Calculated properties

r2SCAN meta-GGA run on Sr3Cd8Ge4 (space group I4/mmm) finished: elastic tensor component C11 = 96.4 GPa, elastic tensor component C12 = 26.1 GPa, elastic tensor component C13 = 32.4 GPa, elastic tensor component C33 = 101 GPa, elastic tensor component C44 = 34.1 GPa, elastic tensor component C66 = 23.5 GPa